Computed values

B20 NiSi (space group P213), Be substituting for Si, 25% Be by vdW-DF3-opt2 → density of states within about 0.4 eV of the Fermi level 0.315 states/eV per atom
CrB2 (space group P63/mmc, #194) by MS1 → density of states within about 0.4 eV of the Fermi level 0.337 states/eV per atom
Hf2Ru6C (space group Fm-3m, #225), neutral point defect Va_Hf, 36-atom cell by PBEsol → density of states within about 0.4 eV of the Fermi level 1.074 states/eV per atom
Ti5In (space group P-62m, #189), neutral point defect Va_In, 36-atom cell by r2SCAN+SOC → density of states within about 0.4 eV of the Fermi level 1.107 states/eV per atom